Calculated properties

Formula & Symmetry & Method & Mean atomic volume [Å^3/atom] \\
\hline
VNiPd & C2/m & r2SCAN meta-GGA & 12.8 \\